trigonal C8Nb3Si5 (space group P3m1), Sb_{Si} (site 5 of 5), with 6.67% antimony / r2SCAN meta-GGA / N(E) within ~0.4 eV of E_F 0.336 states/eV per atom
tetragonal AlCaMgZn2 (space group I-4m2) / r2SCAN meta-GGA / N(E) within ~0.4 eV of E_F 0.456 states/eV per atom
TiMo3S7Se (space group Pm) / HSE06+D3(BJ) / N(E) within ~0.4 eV of E_F 0.182 states/eV per atom
cubic Al16Rh7Ti6 (space group Fm-3m) / rSCAN / N(E) within ~0.4 eV of E_F 0.533 states/eV per atom
tetragonal Ni2PdPtSi2 (space group P4mm), neutral Pd_{Si} (next to 4 Ni, 4 Pd and 1 Pt), 24-atom supercell / LAK / N(E) within ~0.4 eV of E_F 0.477 states/eV per atom
trigonal HfIr2Sc2 (space group P-3m1), neutral B_{i}, 45-atom supercell / TPSS / N(E) within ~0.4 eV of E_F 0.594 states/eV per atom
rhombohedral Au2PtSn3 (space group R-3c), In_{Sn}, 1 of 12 replaced / DFT-LDA / N(E) within ~0.4 eV of E_F 0.397 states/eV per atom
bcc Fe (space group Im-3m), Pd_{Fe}, 1 of 32 replaced / DFT (PBEsol) / N(E) within ~0.4 eV of E_F 0.964 states/eV per atom / spin polarization around the Fermi energy 24.42 % / total magnetization of the cell 68.16 μ_B / maximum local spin moment 2.299 μ_B
tetragonal Mg2SrY (space group P4/mmm), neutral V_{Sr}, 32-atom supercell / BEEF-vdW / N(E) within ~0.4 eV of E_F 0.994 states/eV per atom
triclinic ordered Si3.5Ge1.5C2 (space group P1) / DFT-LDA / N(E) within ~0.4 eV of E_F 0.106 states/eV per atom
tetragonal MgPdSi2Sr (space group I-4m2), neutral Pd_{Si}, 25-atom supercell / r2SCAN meta-GGA / N(E) within ~0.4 eV of E_F 0.365 states/eV per atom
tetragonal AlC2Hf (space group P4/mmm), neutral Al_{Hf}, 32-atom supercell / DFT (PBEsol) / N(E) within ~0.4 eV of E_F 0.516 states/eV per atom
monoclinic Ga2IrSc (space group P2_1/m), Ti_{Sc}, 1 of 8 replaced / DFT (PBEsol) / N(E) within ~0.4 eV of E_F 0.574 states/eV per atom
Co2CuAl2 (space group R-3m), neutral Cu vacancy, 35-atom cell / DFT (PBEsol) / N(E) within ~0.4 eV of E_F 1.003 states/eV per atom / spin polarization around the Fermi energy -40.66 % / total magnetization of the cell 13.14 μ_B / maximum local spin moment 1.099 μ_B
Y2IrSi (space group C2) / r2SCAN meta-GGA / N(E) within ~0.4 eV of E_F 0.669 states/eV per atom
Ti5Ru2C3 (space group R-3m), neutral Ru-on-Ti antisite (site 3 of 3), 40-atom cell / r2SCAN meta-GGA / N(E) within ~0.4 eV of E_F 0.512 states/eV per atom
tetragonal AlNb2Ru3 (space group P4/mmm) / rVV10 / N(E) within ~0.4 eV of E_F 0.862 states/eV per atom
Y8SbAs3Te4 (space group R-3m), neutral Sb-on-As antisite, 32-atom cell / r2SCAN meta-GGA / N(E) within ~0.4 eV of E_F 0.365 states/eV per atom
orthorhombic In5Sc3 (space group Cmmm) / vdW-DF3-opt2 / N(E) within ~0.4 eV of E_F 0.652 states/eV per atom
orthorhombic Hf5NbRu6 (space group Immm) / BEEF-vdW / N(E) within ~0.4 eV of E_F 0.524 states/eV per atom
delta′-NNb (space group P6_3/mmc), La_{Nb}, 1 of 18 replaced / optB88-vdW / N(E) within ~0.4 eV of E_F 0.273 states/eV per atom
RuCu3Al8 (space group Pm-3m) / DFT-LDA / N(E) within ~0.4 eV of E_F 0.417 states/eV per atom
monoclinic NbS7SeW3 (space group Cm), neutral S_{i}, 24-atom supercell / DFT-LDA (remark: doubtful: the cells may differ in a second way, such as a distortion that only some of them made, so their differences needn't come from the stated change) / N(E) within ~0.4 eV of E_F 0.234 states/eV per atom
CoNi6Cu (space group P4/mmm), neutral Cu-on-Ni antisite (next to 4 Co and 8 Ni), 32-atom cell / rev-vdW-DF2 / N(E) within ~0.4 eV of E_F 1.293 states/eV per atom / spin polarization around the Fermi energy -58.87 % / total magnetization of the cell 19.27 μ_B / maximum local spin moment 1.687 μ_B